HSE predicts that Ti2Ag3 (110) [P4/nmm, tetragonal] (4.7-Å-thick slab) has a calculated bandgap energy of 0.00 eV.
DFT-LDA predicts that a two-dimensional (2D) nanosheet of CoSe (cobalt monoselenide) [R-3m, rhombohedral] (1 monolayer) has a calculated bandgap energy of 0.00 eV.
HSEsol gives In2Al2PSb3 (010) [Cm, monoclinic] (8.7-Å-thick slab) a calculated bandgap energy of 1.48 eV.
HSE predicts that zinc-blende indium monophosphide (110) (6.2-Å-thick slab) has a calculated bandgap energy of 1.26 eV. In the lab, bulk InP (sphalerite, F-43m) shows a band gap of 1.3 eV.
HSE predicts that the (100) surface of Ni3Si [I4/mmm] (5.2 Å film) has a calculated bandgap energy of 0.00 eV. When bulk Ni3Si (Pm-3m) is measured, the band gap is 0 eV (metallic, no gap).
B1WC gives CsKNa2Se2 [P2_1/m, monoclinic] a calculated bandgap energy of 2.90 eV.
HSE predicts that the (001) surface of Ti2NbSi6 [C222] (19.7 Å film) has a calculated bandgap energy of 0.00 eV.
HISS gives the (110) surface of V2RhPt3 [Pmm2] (4.4 Å film) a calculated bandgap energy of 0.00 eV.
HSEsol predicts that SrAuCuGe2 (100) [I-4m2, tetragonal] (8.7-Å-thick slab) has a calculated bandgap energy of 0.00 eV.
HSE predicts that RuPtNi2 (110) [P4/mmm, tetragonal] (7.4-Å-thick slab) has a calculated bandgap energy of 0.00 eV.
RS-DDH gives BaSrMn2F12 [R-3m] a calculated bandgap energy of 6.86 eV.
HSE predicts that a (10-10)-oriented slab of CoPd (~9 Å thick ({211} of the parent cubic lattice), outermost Pd replaced by Pt) has a calculated bandgap energy of 0.00 eV.